Computed values

crystal & space group & system & method & result \\
\hline
PbClBr & Pnma & (110) surface plane, 3.9 Å film & HSE06 hybrid DFT & valence band maximum below the vacuum level 7.6 eV \\
MoNb2HfC4 & C2/m & - & optPBE-vdW & DOS within ~0.2 eV of EF 0.430 states/eV per atom \\
ZnMg5 & R32 & (10-10) surface plane, 6.2 Å film & r2SCAN meta-GGA & surface formation energy 0.8 J/m² \\
NiAgAl2 & P4/mmm & neutral Ni-on-Ag antisite, 32-atom cell & DFT (PBEsol) & DOS within ~0.4 eV of EF 0.306 states/eV per atom \\